{"formula": "N vacancy with added H and F near the interface of Si3N4 on the polar faces of GaN", "case": "interface 1 between GaN (Ga face, (0001)) and amorphous Si3N4, 1.2 Å into the Si3N4", "xc": "hybrid DFT (HSE06)", "remark": "one site in one model; not checked against measurements", "E_pass with H2 and F2 molecules, EF at midgap of GaN, negative means exothermic [eV]": -4.83, "passivation reaction energy (negative if exothermic) from HF (Fermi level at mid-gap of GaN) [eV]": -1.93}
{"formula": "an O vacancy with added H and F near the interface of nitrided SiO2 on the polar faces of 4H-SiC", "case": "0.9 Å into the amorphous SiO2 from interface 1, the Si face, (0001), of 4H-SiC against nitrided SiO2", "xc": "HISS", "remark": "one site in one model; not checked against measurements", "passivation reaction energy (negative if exothermic) exchanging atoms with H2 molecules and F2 molecules (Fermi level at mid-gap of 4H-SiC) [eV]": -5.62, "passivation reaction energy (negative if exothermic) from HF (Fermi level at mid-gap of 4H-SiC) [eV]": -2.58}
{"formula": "a regular Si-Si bond with added H and F near the interface of Si4O5N2 on Si(001)", "case": "1.0 Å into the Si from interface 1", "xc": "hybrid DFT (HSE06)", "remark": "one site in one model; not checked against measurements", "passivation energy with atoms taken from or released to H2 and F2 molecules, EF at mid-gap of Si (negative exothermic) [eV]": -3.90, "passivation reaction energy (negative if exothermic) from HF (Fermi level at mid-gap of Si) [eV]": -0.99}